First-principles data

Calculations on TaTi<sub>3</sub>P<sub>4</sub> (space group C2, monoclinic) (at 12 GPa) with DFT (PBEsol) yield a volume of 14.2 Å³/atom. With DFT (PBEsol), we obtain for Sr<sub>3</sub>Ta<sub>2</sub>TiO<sub>9</sub> (space group P-3m1, trigonal) (-2.4% uniaxial strain along [11-20]) a volume of 12.5 Å³/atom.